According to HSE03, La6In2GaGe in F222, no. 22 (remark: doubtful: it includes the strain energy of another functional's geometry) has a formation energy referenced to the Fmmm phases of La3InGa and La3InGe of -4.29 meV/atom.